Calculated properties

## La8SiSb5 [I-4], neutral N interstitial, 28-atom cell, from the pure elements
HSE06 hybrid DFT results
remark: doubtful: it includes the strain energy of another functional's geometry
ΔE$_{f}$: -1.58 eV

## FeCo$_{5}$Ni$_{12}$ [Cmmm], neutral vacant Co site (site 2 of 3), 36-site supercell, all Δμ = 0 relative to the elemental phases
r2SCAN meta-GGA results
ΔE$_{f}$: 1.86 eV

## In4Ga3As6Sb [R3m], neutral In vacancy (site 4 of 4), 42-atom cell, from the pure elements
DFT-LDA results
remark: doubtful: it includes the strain energy of another functional's geometry
ΔE$_{f}$: 3.28 eV

## ordered In0.25Ga0.25Al0.5P [I-42m], neutral P-site vacancy (V_P), 40-atom cell, chemical potentials of the pure elements
MS-B86bl results
remark: doubtful: it includes the strain energy of another functional's geometry
ΔE$_{f}$: 3.71 eV

## Hf$_{2}$TiGeO$_{8}$ [P2/m], neutral F interstitial, 24-site supercell, all Δμ = 0 relative to the elemental phases
HSE06 hybrid DFT results
remark: doubtful: it includes the strain energy of another functional's geometry
ΔE$_{f}$: 2.07 eV

## Ta$_{8}$Mo [I4/mmm], neutral H interstitial, 27-site supercell, all Δμ = 0 relative to the elemental phases
HSE06 hybrid DFT results
remark: doubtful: it includes the strain energy of another functional's geometry
ΔE$_{f}$: -0.68 eV

## La$_{3}$IrNi$_{2}$Sn$_{3}$ [P31m], neutral vacant Sn site, 27-site supercell, all Δμ = 0 relative to the elemental phases
r2SCAN meta-GGA results
ΔE$_{f}$: 2.65 eV

## Y$_{2}$AuZn$_{5}$ [P2$_{1}$/m], neutral vacant Zn site (5-fold site), 32-site supercell, all Δμ = 0 relative to the elemental phases
HSE06 hybrid DFT results
remark: doubtful: it includes the strain energy of another functional's geometry
ΔE$_{f}$: 1.07 eV

## Ca2La4As3N2 [I4/mmm], neutral N vacancy, 33-atom cell, from the pure elements
r2SCAN meta-GGA results
ΔE$_{f}$: 3.31 eV

## Pb$_{4}$Sn$_{2}$Se$_{3}$Te$_{3}$ [P1], neutral vacant Pb site (site 4 of 4), 24-site supercell, all Δμ = 0 relative to the elemental phases
r²SCAN+rVV10 results
ΔE$_{f}$: 1.62 eV

## Ge$_{3}$Si$_{11}$ [Cm], neutral vacant Si site (site 2 of 11), 28-atom supercell, Si-rich conditions
vdW-DF3-opt1 results
remark: doubtful: it includes the strain energy of another functional's geometry
ΔE$_{f}$: 3.38 eV

## VNi$_{2}$Te$_{3}$ [P2$_{1}$/m], neutral antisite Te on the Ni sublattice (8-fold site), 24-site supercell, all Δμ = 0 relative to the elemental phases
BEEF-vdW results
remark: doubtful: it includes the strain energy of another functional's geometry
ΔE$_{f}$: 2.33 eV

## Mo4Cr [I4/m], neutral Mo-on-Cr antisite, 25-atom cell, Mo-rich
r²SCAN+SOC results
remark: doubtful: it includes the strain energy of another functional's geometry
ΔE$_{f}$: 0.11 eV

## Ca2Ir2Al3 [C2/m], neutral Ca vacancy, 28-atom cell, from the pure elements
optB88-vdW results
remark: doubtful: it includes the strain energy of another functional's geometry
ΔE$_{f}$: 3.10 eV

## SrPdAuGa$_{2}$ [Cmme], neutral vacant Pd site, 30-site supercell, all Δμ = 0 relative to the elemental phases
DFT (PBEsol) results
ΔE$_{f}$: 1.51 eV

## Ga$_{3}$Al$_{3}$P$_{5}$Sb [Cm], neutral Al self-interstitial, 36-site supercell, all Δμ = 0 relative to the elemental phases
PET-OMat-S (machine-learned potential) results
ΔE$_{f}$: 2.60 eV

## MgHfCuZn [F-43m], neutral vacant Mg site, 32-site supercell, all Δμ = 0 relative to the elemental phases
mBEEF results
remark: doubtful: it includes the strain energy of another functional's geometry
ΔE$_{f}$: 2.40 eV

## YCuSi [P4/nmm], neutral vacant Y site, 24-site supercell, all Δμ = 0 relative to the elemental phases
DFT (PBEsol) results
ΔE$_{f}$: 3.91 eV

## PtSeTe [P2$_{1}$/m], neutral antisite Pt on the Te sublattice, 24-site supercell, all Δμ = 0 relative to the elemental phases
DFT-LDA results
remark: doubtful: it includes the strain energy of another functional's geometry
ΔE$_{f}$: 1.33 eV

## VWCr$_{2}$ [Fm-3m], neutral vacant Cr site, 32-site supercell, all Δμ = 0 relative to the elemental phases
r2SCAN meta-GGA results
ΔE$_{f}$: 2.86 eV

## Cd$_{3}$ZnS$_{2}$Te$_{2}$ [P3m1], neutral vacant Cd site (site 3 of 3), 32-site supercell, all Δμ = 0 relative to the elemental phases
BEEF-vdW results
remark: doubtful
ΔE$_{f}$: 2.48 eV

## Zn8SeTe7 [Cm], neutral Te vacancy (site 4 of 5), 32-atom cell, from the pure elements
r²SCAN+SOC results
remark: doubtful: it includes the strain energy of another functional's geometry
ΔE$_{f}$: 3.27 eV

## Ba$_{2}$AlTe$_{4}$ [P2$_{1}$/m], neutral vacant Te site (site 3 of 3), 28-site supercell, all Δμ = 0 relative to the elemental phases
DFT (PBEsol) results
remark: doubtful: the k-mesh, or the interpolation on it, may be too coarse
ΔE$_{f}$: 1.03 eV

## AlB$_{2}$P$_{3}$ [P3m1], neutral vacant Al site (site 2 of 2), 36-site supercell, all Δμ = 0 relative to the elemental phases
r2SCAN meta-GGA results
ΔE$_{f}$: 1.71 eV